Calculated properties

r2SCAN+rVV10 predicts that the ligand transfer O* + SO2Cl2 → O-SO2Cl* + Cl*, which hands Cl to a top Hf atom (originally bonded to 5 O) on clean amorphous HfO2 surface (A = 1.19 nm² per surface cell) (remark: one patch of a glass that a learned potential made) has a bond distance of the new Cl–Hf bond in the final state of 2.38 angstrom and a bond distance of the new S–O bond in the final state of 1.53 angstrom. r2SCAN+rVV10 gives the ligand transfer F* + BCl3 → Cl* + BFCl2, which hands Cl to a top Hf atom (originally bonded to 6 F) on non-crystalline HfF4 (A = 1.39 nm² per surface cell) (remark: one site of one small amorphous model) a bond distance of the new Cl–Hf bond in the final state of 2.31 angstrom.